* orthorhombic VWN2 (Imm2, orthorhombic): PET-OMAD-S (machine-learned potential) frequency of the lowest Γ-point optical mode (negative values denote imaginary frequencies) 261.0 cm^-1
* rhombohedral In2TeSe (R3m, rhombohedral): PBE+D3(BJ) frequency of the lowest Γ-point optical mode (negative values denote imaginary frequencies) 34.37 cm^-1
* Pt2GeSi (P21/m): PET-OMAD-S (machine-learned potential) frequency of the lowest Γ-point optical mode (negative values denote imaginary frequencies) 31.04 cm^-1
* trigonal GaAlBi2 (P3m1, trigonal): GGA-PBEsol frequency of the lowest Γ-point optical mode (negative values denote imaginary frequencies) 25.37 cm^-1